Computed values

Task: estimate the r2SCAN meta-GGA result for GaInO3 (#161) (+4.5% axial strain along [0001] at fixed cross-section).
Answer: lowest zone-center optical phonon frequency (negative if imaginary) 125.4 cm-1

Task: estimate the DFT (PBE) result for Mn2PCl (R-3m).
Answer: theoretical bandgap energy 0.8 eV

Task: estimate the DFT (PBE) result for Sn2Pt2S7Se (Cm).
Answer: shortest center-to-vertex distance in the Sn coordination polyhedron 2.578 Å and longest Sn–X distance (X = first-shell neighbor) 2.705 Å

Q: What does r2SCAN meta-GGA give for Sn7Ge2Si7 (P3m1) (at 3 GPa)?
A: The lattice parameter along the a axis is 4.126 Å, the lattice parameter c is 27.48 Å, the mass density is 4.806 g cm⁻³, the nearest-neighbor distance averaged over all atoms is 2.496 Å, the shortest center-to-vertex distance in the Si coordination polyhedron is 2.319 Å and the longest Si–X distance (X = first-shell neighbor) is 2.590 Å.

Task: estimate the r2SCAN meta-GGA result for InGa2N3 (P63mc).
Answer: Hill-averaged shear modulus G_H 84.91 GPa, Hill-averaged Young's modulus 218.5 GPa, elastic stiffness coefficient c11 287.4 GPa, elastic stiffness coefficient c12 113.7 GPa and elastic stiffness coefficient c13 96.24 GPa

Task: estimate the DFT (PBEsol) result for BVO (BiVO4) (#10) (remark: doubtful).
Answer: DOS within ~0.2 eV of E_F 0.128 states/eV per atom

Q: What does rev-vdW-DF2 give for Al2B4N3As3 (#156)?
A: The mass density is 4.503 g cm⁻³, the nearest-neighbor distance averaged over all atoms is 1.921 Å, the lattice parameter along the a axis is 2.944 Å, the lattice parameter c is 17.89 Å and the avg. 1NN shell distance (As site) is 2.746 Å.

Q: What does DFT (PBEsol) give for Ru6MoW (#187)?
A: The atomic volume is 14 Å3/atom.

Task: estimate the r2SCAN meta-GGA result for Al7As3Sb4 (#8).
Answer: ΔE_f -0.4 eV atom⁻¹

Task: estimate the SCAN result for tetragonal TlInSe2 (I4/mcm) (remark: doubtful: it includes the strain energy of another functional's geometry).
Answer: ΔE_f -0.6 eV atom⁻¹

Task: estimate the vdW-DF-C09 result for PbGeBr6 (#149).
Answer: lowest zone-center optical phonon frequency (negative if imaginary) -27.20 cm-1

Task: estimate the MACE-MPA-0 (machine-learned potential) result for Zn3Cd3S5Se (#156).
Answer: Hill-averaged shear modulus G_H 19.81 GPa, Hill-averaged Young's modulus 52.93 GPa, elastic stiffness coefficient c11 78.91 GPa, elastic stiffness coefficient c12 40.85 GPa, elastic stiffness coefficient c13 34.70 GPa and elastic stiffness coefficient c33 108.2 GPa

Task: estimate the rev-vdW-DF2 result for VWTa4C6 (#156) (-3.6% biaxial strain parallel to (0001)).
Answer: DOS within ~0.4 eV of E_F 0.359 states/eV per atom, E_strain 54.52 meV atom⁻¹ and average in-plane stress (tensile positive) -24.95 GPa

Task: estimate the DFT (PBEsol) result for Mg2Al5 (I4/mmm) (on the lattice of In2Al5).
Answer: nearest-neighbor distance averaged over all atoms 2.923 Å and mean bond length between the Mg site and its 12 nearest neighbours 3.059 Å

Q: What does DFT (PBEsol) give for Pb5Se2Te3 (C2/m) (-0.5% biaxial strain in the (001) plane)?
A: The theoretical minimum direct energy gap is 0.349 eV.

Q: What does HSE06@PBE give for K2HCl (#127) (with the lattice vectors of Tl2HCl)?
A: The theoretical bandgap energy is 4.3 eV.